First-principles data

rev-vdW-DF2 run on hydroxylated (-111) surface of monoclinic HfO2 with 2.3 terminal OH/nm² and 2.3 bridging OH/nm², band of the O-H stretch of weakly hydrogen-bonded OH bonded to Hf (one mode per cell) at the reacting site after the step Mo(CO)6 → Mo(CO)5* + CO, 1.3 nm² cell (remark: the product may have lower forms) finished: avg. bond length (stretching bonds) = 0.973 angstrom
r2SCAN with spin–orbit coupling + Boltzmann transport with a constant relaxation time run on W2As3 (space group C2/m), r2SCAN structure, axes b < c < a (remark: the same calculation in r2SCAN missed its lab check on Hall coefficients for a constant mean free path; a component's sign depends on the scattering that is assumed) finished: 295 K ordinary Hall coeff. (low field, avg. over directions, − for electrons, + for holes) = 3.07 ×10⁻¹⁰ m³/C
rev-vdW-DF2 run on SiBr2 adspecies on the Si termination of NbSi2(10-12) (remark: this method missed its lab check on binding energies) finished: harmonic free energy of adsorption at 10 Pa and 200 °C = -0.78 eV, harmonic free energy of adsorption at 10 Pa and 300 °C = -0.52 eV, harmonic free energy of adsorption at 10 Pa and 400 °C = -0.26 eV
hybrid DFT (HSE06) run on Si4O5N2 on Si(001), Si dangling bond (backed by three Si, a centre of the Pb family) near the interface, 0.9 Å into the Si from interface 1, total charge 0, reaction: Si-H + H′2 → Si-H′ + HH′ (remark: one path at one site in one model; this method missed its lab check) finished: energy of the initial state with respect to a lone neutral passivated site and a free H2 molecule = 0.55 eV, energy of the transition state with respect to a lone neutral passivated site and a free H2 molecule = 2.57 eV, E_final − [E(isolated neutral passivated site) + E(H2, gas)] = 0.64 eV